r2SCAN predicts that FeSe2 (Pa-3) has a static dielectric constant of 21.9.